First-principles data

CuMg2Ta2O8 in C2/c / HSE / calculated least direct gap: 3.53 eV / calculated band gap with spin-orbit coupling: 3.52 eV
MgPo(BO3)2 in R-3 / HSE / calculated least direct gap: 5.33 eV / calculated band gap with spin-orbit coupling: 3.81 eV / calculated least direct gap with spin-orbit coupling: 3.97 eV
NH4LuCl4 in C2/c / HSE / calculated least direct gap: 6.30 eV / calculated band gap with spin-orbit coupling: 6.29 eV
hexahydroborite (Ca[B(OH)4]2·2H2O) / HSE / calculated least direct gap: 7.52 eV / calculated band gap with spin-orbit coupling: 7.52 eV
Sr5Al3F19 in I4/m / HSE / calculated least direct gap: 9.32 eV / calculated band gap with spin-orbit coupling: 9.30 eV
C15H13Br2ClN2O3 in P-1 / HSE / calculated least direct gap: 3.08 eV / calculated band gap with spin-orbit coupling: 3.02 eV
Bi2O2Se in C2/c / GW (G0W0 from r2SCAN) / calculated least direct gap: 1.98 eV / quasiparticle weight at valence top: 0.75 / quasiparticle weight at conduction bottom: 0.80 / calculated band gap with spin-orbit coupling: 1.53 eV / calculated least direct gap with spin-orbit coupling: 1.79 eV
KAgAlF6 in C2 / r²SCAN / calculated least direct gap: 0.86 eV
Li2Np2VS6 in C2/m / HSE / calculated least direct gap: 1.39 eV
Na3V(SO4)3 in P-1 / HSE / calculated least direct gap: 2.97 eV
KLuBeS3 in Cmcm / HSE / calculated least direct gap: 3.68 eV / calculated band gap with spin-orbit coupling: 3.57 eV
Pa2Br8Cl in C2/m / HSE / calculated least direct gap: 0.26 eV
Rb3Cu2CoF9 in Cm / HSE / calculated least direct gap: 3.67 eV
RaSr2(PO4)2 in R-3m / r²SCAN / calculated least direct gap: 6.30 eV / calculated band gap with spin-orbit coupling: 6.02 eV
Co2V2O7 in P21/c / r2SCAN+U / calculated least direct gap: 2.57 eV
AgVO2(SeO3) in Pbcm / HSE / calculated least direct gap: 1.82 eV / calculated band gap with spin-orbit coupling: 1.79 eV
Ca2Si5N8 in Cc / GW (G0W0 from r2SCAN) / calculated least direct gap: 5.60 eV / quasiparticle weight at valence top: 0.79 / quasiparticle weight at conduction bottom: 0.84
CoMnPa2O8 in I-4 / r2SCAN+U / calculated least direct gap: 1.05 eV / calculated band gap with spin-orbit coupling: 0.75 eV
ScNpBr6 in C2/m / HSE / calculated least direct gap: 2.88 eV
Sr2TeBrCl in C2/m / HSE / calculated least direct gap: 3.72 eV / calculated band gap with spin-orbit coupling: 3.59 eV / calculated least direct gap with spin-orbit coupling: 3.59 eV
C8H14N2O9 in P21 / HSE / calculated least direct gap: 6.26 eV / calculated band gap with spin-orbit coupling: 6.13 eV
Sc3TeCl7 in P3m1 / HSE / calculated least direct gap: 3.22 eV / calculated band gap with spin-orbit coupling: 3.01 eV / calculated least direct gap with spin-orbit coupling: 3.03 eV
KCuTeBr6 in C2 / HSE / calculated least direct gap: 2.27 eV / calculated band gap with spin-orbit coupling: 1.99 eV / calculated least direct gap with spin-orbit coupling: 2.01 eV
RbNaLaBr5 in C2/c / HSE / calculated least direct gap: 5.28 eV / calculated band gap with spin-orbit coupling: 5.20 eV / calculated least direct gap with spin-orbit coupling: 5.20 eV
Bi(NO3)(SeO3) in C2/c / HSE / calculated least direct gap: 4.52 eV / calculated band gap with spin-orbit coupling: 4.16 eV / calculated least direct gap with spin-orbit coupling: 4.33 eV
Ti2FeNiSb2 in R3m / HSE / calculated least direct gap: 1.68 eV / calculated band gap with spin-orbit coupling: 1.50 eV / calculated least direct gap with spin-orbit coupling: 1.68 eV
C20H17N3O3 in P1 / HSE / calculated least direct gap: 4.17 eV / calculated band gap with spin-orbit coupling: 4.16 eV
BaSr(CN2)Br2 in Cm / HSE / calculated least direct gap: 5.38 eV / calculated band gap with spin-orbit coupling: 5.04 eV
MgInF3 in Pm-3m / HSE / calculated least direct gap: 4.07 eV / calculated band gap with spin-orbit coupling: 3.68 eV
Li2YAsO in P4/mmm / HSE / calculated least direct gap: 0.47 eV / calculated band gap with spin-orbit coupling: 0.34 eV / calculated least direct gap with spin-orbit coupling: 0.34 eV
TlY2PuO8 in Cmmm / HSE / calculated least direct gap: 2.87 eV
C22H32N12O10Zn in P-1 / HSE / calculated least direct gap: 3.85 eV / calculated band gap with spin-orbit coupling: 3.82 eV